First-principles data

| compound | symmetry | system | theory | remark | result |
|---|---|---|---|---|---|
| Al2B4N5As | R3 | neutral N vacancy (site 2 of 3), 48-atom cell | hybrid DFT (HSE06) | doubtful: the result may have an error that comes from the set-up or the analysis | mean outward shift of the defect site's first shell of neighbours -0.252 Å |
| K2NiF4-type Sr2RuO4 | - | Cl-for-O substitution (ClO) (next to 1 Ru), sublattice concentration 1/20 | DFT (LDA) | doubtful: it includes the strain energy of another functional's geometry | substitution energy 1.80 eV |